S diffusion along the Σ13 (320)[001] symmetric tilt grain boundary in fcc Cu was studied in RPBE (remark: the same calculation in r2SCAN missed its lab check), where its segregation energy relative to the most stable site in bulk Cu (negative = favourable) equals -0.74 eV.